Simulation summary

ωB97M-V/C-PCM//B3LYP-D4 gives the splitting of the silicon model compound Si(SiH3)(OH)2-SiH3 at the Si-Si bond by the HF2⁻ anion in water (explicit solvation by 6 further H2O, 1 mol dm⁻³ etchant, by an associative mechanism) (remark: this method missed its lab check) a Gibbs energy of the product complex relative to the separated reactants (25 °C) of -108.0 kJ/mol.

ωB97M-V/SMD//B3LYP-D4 predicts that joint attack of aqueous HF and H3O⁺ on cluster-modeled low-k organosilicate (Si(CH3)F2-OSiH3) with Si-O bond rupture (reactants plus 3 explicit H2O, preformed etchant complex conc. 1 M, associative mechanism) (remark: this method missed its lab check) has a Gibbs energy of the product complex relative to the separated reactants (25 °C) of 25.2 kJ/mol.

ωB97M-V/C-PCM//B3LYP-D4 predicts that the aqueous cleavage of the Si-Si bond of Si(OH)3-Si(SiH3)2GeH3 (a cluster model of SiGe) by water (3 further explicit waters, in pure water, associative path) (remark: this method missed its lab check) has a Gibbs energy of the product complex relative to the separated reactants (25 °C) of -80.4 kJ/mol.

ωB97M-V/C-PCM//B3LYP-D4 predicts that aqueous cleavage of the Si-C bond of Si(OH)2F-CH2SiH3 (a cluster model of SiC or SiCO) by two HF molecules (reactants plus 3 explicit H2O, preformed etchant complex conc. 1 M, associative mechanism) (remark: this method missed its lab check) has a Gibbs energy of the product complex relative to the separated reactants (25 °C) of -67.1 kJ/mol.

r2SCAN-D4/SMD//B3LYP-D4 gives Hf–O bond cleavage in Hf(OH)F2-OHf(OH)3 (a cluster model of HfO2) by HF2⁻ in aqueous solution (3 additional explicit water molecules, 1 M etchant, pathway in which the metal first binds the incoming group) (remark: this method missed its lab check; includes the metal's uptake of water; the metal may hold too few waters; forms with a further bridge, which can be much lower, were left out) a Gibbs energy of the product complex relative to the separated reactants (25 °C) of -178.5 kJ/mol.

ωB97M-V/C-PCM//B3LYP-D4 gives the cleavage of the Ga–As bond by H2SO4 in water for the Ga(OH)2(H2O)-AsH2 cluster model of GaAs (with 3 extra waters treated explicitly, 1 mol L⁻¹ preassembled etchant, metal first coordinates the incoming group) (remark: this method missed its lab check; includes the metal's uptake of water; the metal may hold too few waters) a Gibbs energy of the product complex relative to the separated reactants (25 °C) of -64.3 kJ/mol.

ωB97M-V/C-PCM//B3LYP-D4 predicts that the wet-etch step in which aqueous OH⁻ and N(CH3)4⁺ together break the Ge-Si bond of the SiGe model GeH(OH)2-SiH3 (reactants plus 3 explicit H2O, preformed etchant complex conc. 1 M, associative mechanism) (remark: this method missed its lab check) has a Gibbs energy of the product complex relative to the separated reactants (25 °C) of -31.4 kJ/mol.

ωB97M-V/C-PCM//B3LYP-D4 gives HF-assisted hydrolysis of the Si-F bond of Si(SiH3)3-F (cluster model of halogen-etched Si) in water (explicit solvation by 3 further H2O, 1 mol dm⁻³ etchant, by an associative mechanism) (remark: this method missed its lab check) a Gibbs energy of the product complex relative to the separated reactants (25 °C) of 46.5 kJ/mol.

ωB97M-V/C-PCM//B3LYP-D4 gives the Si-Si bond of Si(OH)2-Si on an edge of an H-terminated ten-atom silicon cluster (a (100) surface model), oxidized by H2O2 in the presence of F⁻ in water (nonconcerted oxidation, 3 additional explicit H₂O, 1 M preformed etchant complex) (remark: this method missed its lab check) a Gibbs energy of the product complex relative to the separated reactants (25 °C) of -515.9 kJ/mol.

ωB97M-V/C-PCM//B3LYP-D4 predicts that the cleavage of the Si–O bond by H3PO4 in water for the Si(OSiH3)(OH)2-OSiH3 cluster model of SiO2 (1 extra explicit H2O, 1 M etchant, associative mechanism) (remark: this method missed its lab check) has a Gibbs energy of the product complex relative to the separated reactants (25 °C) of 33.2 kJ/mol.

ωB97M-V/C-PCM//B3LYP-D4 predicts that Si–Si bond cleavage in the silicon cluster model Si(OH)3-Si(OH)3 by HF2⁻ in aqueous solution (explicit solvation by 3 further H2O, 1 mol dm⁻³ etchant, by an associative mechanism) (remark: this method missed its lab check) has a Gibbs energy of the product complex relative to the separated reactants (25 °C) of -149.6 kJ/mol.

ωB97M-V/SMD//B3LYP-D4 predicts that the aqueous reaction in which F⁻ breaks the Ge-Ge bond of the Ge model cluster Ge(GeH3)(OH)2-GeH3 (no further explicit waters, etchant at 1 mol/L, associative path) (remark: this method missed its lab check; with so few waters the separated reactants lie too high, so the etchant seems too reactive) has a Gibbs energy of the product complex relative to the separated reactants (25 °C) of -13.0 kJ/mol.

PBE0-D3(BJ)/SMD//B3LYP-D4 gives the aqueous cleavage of the Si-Si bond of Si(OH)2-Si on an edge of a ten-atom cage cut from silicon and capped with H, as on a (100) face (a cluster model of silicon) by water (helped by NH3) (3 further explicit waters, etchant at 1 mol/L, associative path) (remark: this method missed its lab check) a Gibbs energy of the product complex relative to the separated reactants (25 °C) of -56.5 kJ/mol.

LC-ωPBE-D3(BJ)/SMD//B3LYP-D4 gives the reaction of H3O⁺(aq) with the AlN model cluster Al(OH)2(H2O)-NHAl(OH)2(H2O) that hydrolyzes the Al–N bond (extra explicit H2O: 3, etchant: 1 mol/L, reaction type: hydrolysis) (remark: this method missed its lab check; includes the metal's uptake of water; the metal may hold too few waters; forms with a further bridge, which can be much lower, were left out) a Gibbs energy of the product complex relative to the separated reactants (25 °C) of -85.8 kJ/mol.

ωB97M-V/SMD//B3LYP-D4 predicts that Si–Ge bond cleavage in Si(GeH3)(OH)2-GeH3 (a cluster model of SiGe) by OH⁻ in aqueous solution (1 extra explicit H2O, 1 M etchant, associative mechanism) (remark: this method missed its lab check; with so few waters the separated reactants lie too high, so the etchant seems too reactive) has a Gibbs energy of the product complex relative to the separated reactants (25 °C) of -122.3 kJ/mol.

ωB97M-V/C-PCM//B3LYP-D4 predicts that the Si-O bond-breaking step in wet etching of SiO2 (modeled by the Si(OH)2F-OSiH3 cluster) by liquid water (associative reaction in pure water with 2 more waters included explicitly) (remark: this method missed its lab check) has a Gibbs energy of the product complex relative to the separated reactants (25 °C) of 26.6 kJ/mol.

r2SCAN-D4/SMD//B3LYP-D4 gives Si–N bond rupture upon H3PO4 attack on the silicon nitride model compound SiF3-N(SiH3)2 in aqueous media (no further explicit waters, etchant at 1 mol/L, associative path) (remark: this method missed its lab check) a Gibbs energy of the product complex relative to the separated reactants (25 °C) of -2.9 kJ/mol.